Crystal; Symmetry; Case; Method; Result
YAlO3; Pnma; Pb substituting for Al, 1 in 8; TASK; "total spin moment per cell 1 μ_B; largest local magnetic moment (spin contribution) 0.317 μ_B"
CoRuCaSi2; I-4m2, #119; neutral native Co interstitial, calculated in a cell of 25 atoms; r²SCAN-L; density of electronic states g(E) within roughly 0.4 eV on either side of the Fermi level 0.526 states/eV per atom